First-principles data

According to MS1, Al2 Ta1 Ti1 [Cmmm] has a volume of 16 Å³/atom.